Calculated properties

ZnF2(110), ligand transfer F* + Al(CH3)3 → CH3* + AlF(CH3)2, which hands CH3 to a top Zn atom (originally bonded to 5 F), 1.65 nm² cell; r²SCAN+rVV10; length of the new C-Zn bond in the product 1.95 Å